* Zn₄CuAs₃ (Cm): r²SCAN+rVV10 ρ 6.18 g cm⁻³, energy above the convex hull of competing phases 67 meV atom⁻¹, atomization energy per atom 2.62 eV/atom
* BiBa₃N (P6₃/mmc): PBE volume per atom 34.9 A^3/atom
* LiSiBO4 (I-4): PET-MAD, quasi-harmonic to first order, on a structure that the potential relaxed and DFT didn't α_c (300 K, MLIP) -2.4 ppm/°C
* Mn₃CrU₂ (Ama2): PBE formation enthalpy 0.01 eV/atom
* cubic perovskite NiAgF₃: mBJ computed offset of the smallest direct gap above E_g from the modified Becke–Johnson (mBJ) potential 0.05 eV
* KCu2Mo2Cl9 (P-6): r2SCAN maximum local magnetic moment 1.74 μ_B, saturation magnetization 0.00 T
* CuBiSeCl₂ (Pnma), compare: mixture: PBEsol GGA-PBEsol atomic volume 22.48 A^3/atom, E_form at the PBEsol level -0.605 eV/atom
* silver indium telluride (Ima2): r2SCAN magnetic moment 0.00 μB per atom
* IrSmBa (P4̄2₁m): r2SCAN formation enthalpy -0.52 eV/atom
* iridium trioxide (R3̄c): r2SCAN ρ 9.37 g cm⁻³, energy above the convex hull of competing phases 110 meV atom⁻¹, atomization energy per atom 4.52 eV/atom, total DOS at the Fermi energy 0.44 per eV per atom
* NiAg₂Ba₂O₂S₂ (I4/mmm): r2SCAN maximum local magnetic moment 1.54 μ_B, saturation magnetization 0.00 T
* PbPt₄Dy (F4̄3m): r2SCAN (remark: 4f moments left out) magnetic moment 0.00 μB per atom